Simulation summary

Compound & Symmetry & Case & Method & Result \\
\hline
Mg2AuAl3 & Cmcm, no. 63 & non-spin-polarized & DFT-r2SCAN & enthalpy of formation -0.2 eV/atom \\
ZrOS & P213 & - & DFT-r2SCAN & calculated absorption onset offset E_onset − E_g 0.65 eV \\